| Crystal | Space group | System | Method | Remark | Average transverse strain [%] |
|---|---|---|---|---|---|
| rhombohedral Fe1 La2 Li1 O6 | R-3 | uniaxial strain ε = -1.5% along [0001] | HSE06 | not the ground state | 0.444 |